r2SCAN meta-GGA run on BaPdO2 (space group P4/mmm) finished: resistivity times mean free path along worst axis = 85.0 ×10⁻¹⁶ Ω m²
r2SCAN meta-GGA run on Zr4MnNiP2 (space group Pm, monoclinic) finished: resistivity times mean free path along worst axis = 69.9 ×10⁻¹⁶ Ω m²
r2SCAN meta-GGA run on Ir2ZrAl (space group P4/mmm, tetragonal) finished: resistivity times mean free path along worst axis = 11.7 ×10⁻¹⁶ Ω m²
r2SCAN meta-GGA run on Pt6InGe (space group P4/mmm, tetragonal) finished: resistivity times mean free path along worst axis = 19.9 ×10⁻¹⁶ Ω m²
r2SCAN meta-GGA run on Hf6MnTe2 (space group P-62m, hexagonal) finished: resistivity times mean free path along worst axis = 83.1 ×10⁻¹⁶ Ω m², spin polarisation of current = 34 %
r2SCAN meta-GGA run on SrGa (space group Cmcm, orthorhombic) finished: resistivity times mean free path along worst axis = 35.7 ×10⁻¹⁶ Ω m²
r²SCAN+rVV10 run on Ac3GeSe2 (space group Immm) finished: resistivity times mean free path along worst axis = 34.0 ×10⁻¹⁶ Ω m²
r2SCAN meta-GGA run on TiMnAl (space group Amm2) finished: resistivity times mean free path along worst axis = 26.6 ×10⁻¹⁶ Ω m², spin polarisation of current = 31 %